r2SCAN predicts that tetragonal intermetallic TaGa2Al (No. 139) has a shortest Ga–Ga bond length of 2.69 angstrom and a minimum tantalum–aluminum bond distance d_min of 2.69 angstrom.

r2SCAN predicts that trigonal cesium neptunium fluoride (Cs2NpF6) (No. 164) has a bulk elastic modulus of 23 GPa.

r2SCAN predicts that tetragonal yttrium copper silicide (YCu4Si3) (No. 123) has an average Bader volume per Y atom of 14.8 Å³, an average Bader volume per Cu atom of 13.8 Å³ and an average Bader volume per Si atom of 16.4 Å³.

r2SCAN predicts that Sc6ZnP2S3 (C2/m) has a bulk elastic modulus of 95 GPa.

r2SCAN predicts that YNiIrGe2 (P4/nmm) has an Y 4d electron count per atom (filled states) of 2.1, an occupied Y 4d band center relative to the Fermi level of -2.99 eV, a Ni 3d electron count per atom (filled states) of 8.9, an occupied Ni 3d band center relative to the Fermi level of -2.39 eV, an Ir 5d electron count per atom (filled states) of 8.1 and an occupied Ir 5d band center relative to the Fermi level of -3.19 eV.

r²SCAN+rVV10 predicts that monoclinic C14H15FeNO2 (No. 4) has an average Bader volume per N atom of 15.6 Å³, an average Bader volume per H atom of 6.1 Å³, an average Bader volume per Fe atom of 10.2 Å³, an average Bader volume per C atom of 9.7 Å³ and an average Bader volume per O atom of 14.4 Å³.

r2SCAN predicts that rhombohedral intermetallic RhPdPt2 (No. 166) has an average Bader volume per Rh atom of 13.7 Å³, an average Bader volume per Pd atom of 14.3 Å³ and an average Bader volume per Pt atom of 15.8 Å³.

r²SCAN+U shifted to the HSE06 gap gives Na5Ni2(CO3)2(PO4)2 (Pm) a long-wavelength refractive index of 1.85, an electronic part of the relative permittivity (εel) of 3.43, a refractive index n (λ = 589 nm) of 1.65, an optical anisotropy Δn in the long-wavelength limit of 0.393, a Δn(589 nm) of 0.309 and a direct optical absorption onset E_onset at 1 μm⁻¹ of 1.24 eV.

r²SCAN+U shifted to the HSE06 gap predicts that trigonal silver zinc iron fluoride (AgZnFeF6) (No. 163) has a long-wavelength refractive index of 1.59, an electronic part of the relative permittivity (εel) of 2.52, a refractive index n (λ = 589 nm) of 1.62, an optical anisotropy Δn in the long-wavelength limit of 0.014, a Δn(589 nm) of 0.009 and a Vd of 17.

r2SCAN predicts that monoclinic intermetallic Ca4PdCu (No. 15) has a DOS(EF) of 0.55 per eV per atom.

r2SCAN gives orthorhombic ordered BaSn0.5Ge1.5 (No. 69) an average QTAIM charge of Ba of 1.25 e, an average QTAIM charge of Sn of -0.52 e and an average QTAIM charge of Ge of -0.66 e.

r²SCAN+U gives trigonal sodium vanadium oxide (Na2V3O7) (No. 147) an effective mass of conduction electrons within the a–b plane of 10 mₑ and an electron effective mass along the c axis of 12 mₑ.